DFT results

Crystal & Symmetry & Method & Remark & Enthalpy of formation [eV per atom] & measured \\
\hline
ordered Mg$_{0.5}$Cd$_{0.5}$S$_{0.25}$Se$_{0.25}$Te$_{0.5}$ & #25 & LDA & - & -0.74 & - \\
RuCoAl$_{2}$ & #4 & PBE & doubtful: it includes the strain energy of another functional's geometry & -0.42 & - \\
Zr$_{3}$MoC$_{4}$ & #12 & PBEsol & - & -0.70 & - \\
cristobalite-type germanium dioxide & #92 & r2SCAN & doubtful: it includes the strain energy of another functional's geometry & -1.73 & GeO2 (amorphous): formation enthalpy -128.3 kcal/mol, or -1.855 eV/atom (298 K, glass) \\